Simulation summary

Crystal & Case & Functional & Remark & Harmonic wavenumber [cm-1] \\
\hline
alpha-quartz SiO2(10-10) carrying 7.6 vicinal silanols per square nanometre & loss peak (mostly the O-H stretch of weakly hydrogen-bonded OH bonded to Si) in the infrared difference spectrum (after less before, reacting groups only, field normal to the surface, 20 cm-1 line width) of the step O-H* + HfCl4 → O-HfCl3* + HCl, cell covering 1.3 square nanometres & r²SCAN+rVV10 & such values missed their lab check in r2SCAN+rVV10; the product may have lower forms & 3633 \\